When CsAuMnTe2 [Cmme] is calculated with GGA-PBEsol (remark: not the ground state), the frequency of the lowest Γ-point optical mode (negative values denote imaginary frequencies) is -26.41 cm-1.

When RuPt [P4/mmm] ([100], [001] shear strain component = +5.4%) is calculated with r²SCAN, the frequency of the lowest Γ-point optical mode (negative values denote imaginary frequencies) is 134.6 cm-1.

When NiC2N2SeS [Cm] is calculated with r2SCAN+rVV10, the frequency of the lowest Γ-point optical mode (negative values denote imaginary frequencies) is 114.9 cm-1.

We ran HSE on Sc5AlN6 [Cmmm] and found that its frequency of the lowest Γ-point optical mode (negative values denote imaginary frequencies) is -90.85 cm-1.

We ran r²SCAN on tetragonal YNbO4 (under uniaxial strain of +0.75% in the [001] direction) and found that its frequency of the lowest Γ-point optical mode (negative values denote imaginary frequencies) is 107.5 cm-1, its average electronic part of the relative permittivity is 4.405, its n∞ (orientational average) is 2.099 and its birefringence n∥ − n⊥ relative to the optic axis is -0.062.

We ran PET-OMAD-S (machine-learned potential) on TiWC [Pmn2_1] and found that its frequency of the lowest Γ-point optical mode (negative values denote imaginary frequencies) is 110.5 cm-1.

When TiCu2Ni2 [I4/mmm] (on the lattice of TiCu2Al2) is calculated with MACE-MPA-0 (machine-learned potential), the frequency of the lowest Γ-point optical mode (negative values denote imaginary frequencies) is 104.3 cm-1.

When Ba2ZnSi [Amm2] is calculated with SevenNet-0 (machine-learned potential), the frequency of the lowest Γ-point optical mode (negative values denote imaginary frequencies) is 43.44 cm-1.